DFT results

An O atom (neighbours Zn at 1.92 Å (which has 4 O), In at 2.04 Å (4 O), In at 2.11 Å (5 O); 3.0 Å from the defect) at an O vacancy (charge 0; the missing O was bonded to 2 In and 1 Ga; nearest metals Ga at 1.6 Å, In at 1.8 Å, In at 2.4 Å, Ga at 3.4 Å and In at 3.6 Å) in amorphous InGaZnO4 of low density (4.75 g/cm³) was studied in r²SCAN (remark: such values missed their lab check; a learned potential made the glass), where its ¹⁷O quadrupolar coupling constant C_Q equals 4.99 MHz and its η$_Q$ equals 0.53.

An O atom (neighbours In at 2.03 Å (which has 5 O), In at 2.09 Å (5 O), In at 2.19 Å (6 O); 2.68 Å from the defect) at an O vacancy (charge +2; the missing O was bonded to 3 In and 1 Ga; nearest metals Ga at 2.1 Å, In at 2.5 Å, In at 2.5 Å, In at 2.6 Å and Zn at 2.8 Å) in a-In–Ga–Zn–O with cation ratio In:Ga:Zn = 4:1:1 was studied in r²SCAN (remark: such values missed their lab check; a learned potential made the glass), where its ¹⁷O quadrupolar coupling constant C_Q equals 5.29 MHz and its η$_Q$ equals 0.61.